compound & space group & case & functional & remark & result \\
\hline
As4 Be1 Ge2 Zn1 & I-42m, #121 & hydrogen interstitial & a hydrogen-like model (on r²SCAN's band mass) & a hydrogen-like estimate & donor energy level below the bottom of the conduction band 0.01 eV; deepest defect energy level (above the VBM or below the CBM, whichever is closer) 0.01 eV \\
4H-silicon carbide & - & technetium-on-silicon substitution & r²SCAN, against HSE06's band edges & - & donor energy level below the bottom of the conduction band 1.31 eV; acceptor energy level EA measured from the top of the valence band 2.52 eV; deepest defect energy level (above the VBM or below the CBM, whichever is closer) 1.31 eV \\
Al3 N4 Sc1 & Cm, #8 & copper-on-aluminum substitution & r²SCAN, against HSE06's band edges & - & donor energy level below the bottom of the conduction band 4.11 eV; acceptor energy level EA measured from the top of the valence band 1.97 eV; deepest defect energy level (above the VBM or below the CBM, whichever is closer) 1.97 eV; defect emission peak energy 2.62 eV; classical carrier capture barrier ΔEb 3.91 eV \\
Ba1 O4 Sn3 & P-62c, #190 & gallium interstitial & r²SCAN, against HSE06's band edges & - & donor energy level below the bottom of the conduction band 0.40 eV; acceptor energy level EA measured from the top of the valence band 2.45 eV; deepest defect energy level (above the VBM or below the CBM, whichever is closer) 0.40 eV \\
Cd1 Hg3 Se4 & Pmn2_1, #31 & silver interstitial & a hydrogen-like model (on r²SCAN's band mass) & a hydrogen-like estimate & donor energy level below the bottom of the conduction band 0.00 eV; deepest defect energy level (above the VBM or below the CBM, whichever is closer) 0.00 eV \\
rutile SnO2 & P42/mnm & interstitial Ga & a hydrogen-like model (on r²SCAN's band mass) & a hydrogen-like estimate & donor energy level below the bottom of the conduction band 0.03 eV; deepest defect energy level (above the VBM or below the CBM, whichever is closer) 0.22 eV \\
Al1 In1 N2 & Pmc2_1, #26 & oxygen interstitial & r²SCAN, against HSE06's band edges & - & donor energy level below the bottom of the conduction band 1.84 eV; acceptor energy level EA measured from the top of the valence band 2.40 eV; deepest defect energy level (above the VBM or below the CBM, whichever is closer) 0.66 eV \\
Ag3 Rb1 S2 & C2/m, #12 & hydrogen interstitial & r²SCAN, against HSE06's band edges & - & donor energy level below the bottom of the conduction band 0.11 eV; deepest defect energy level (above the VBM or below the CBM, whichever is closer) 0.11 eV; acceptor energy level EA measured from the top of the valence band 1.04 eV; formation energy of H_i⁺ at the VBM 0.47 eV \\
Cu2 Mg1 S4 Si1 & Pmn2_1, #31 & zinc interstitial & r²SCAN, against HSE06's band edges & - & donor energy level below the bottom of the conduction band 1.37 eV; deepest defect energy level (above the VBM or below the CBM, whichever is closer) 1.37 eV \\
beta-aluminum titanate & - & rhodium-on-titanium substitution & r²SCAN, against HSE06's band edges & - & donor energy level below the bottom of the conduction band 3.30 eV; acceptor energy level EA measured from the top of the valence band 2.84 eV; deepest defect energy level (above the VBM or below the CBM, whichever is closer) 1.91 eV \\
Ge3 Si1 & P-4m2, #115 & nitrogen interstitial & r²SCAN, against HSE06's band edges & - & donor energy level below the bottom of the conduction band 0.61 eV; acceptor energy level EA measured from the top of the valence band 0.30 eV; deepest defect energy level (above the VBM or below the CBM, whichever is closer) 0.30 eV \\
V2O5 & C2/m & Pb on V's site & r²SCAN+rVV10, against HSE06's band edges & - & donor energy level below the bottom of the conduction band 1.95 eV; acceptor energy level EA measured from the top of the valence band 2.74 eV; deepest defect energy level (above the VBM or below the CBM, whichever is closer) 1.19 eV \\